Task: estimate the r2SCAN result for an In atom (bonded to 5 O; to 6 O without the defect; 2.62 Å from the defect) at an O vacancy holding two H (charge +2; as one H on metal and a hydroxyl; the missing O was bonded to 2 In, 1 Ga and 1 Zn; nearest metals Zn at 2.0 Å, Ga at 2.1 Å, In at 2.6 Å, In at 2.7 Å and Ga at 3.3 Å) in InGaZnO4 in a low-density amorphous state at 4.75 g/cm³ (remark: not checked against measurements; a learned potential made the glass; without the cell's charged background, about 0.2 eV higher per unit of positive charge; with the core hole its sign may differ).
Answer: initial-state In 1s binding-energy shift (relative to its element's mean in the defect-free film) 0.27 eV and initial-state In 1s binding-energy shift (relative to the same atom without the defect) 0.47 eV